Simulation summary

At the r2SCAN with semicore states level, an O atom (bonded to 2 Ga and 1 Zn at 1.80 to 2.01 Å) in low-density amorphous InGaZnO4 (4.75 g/cm³) (no defects, quench #4) (remark: such values missed their lab check; a learned potential made the glass) shows a C_Q(¹⁷O) of 3.91 MHz.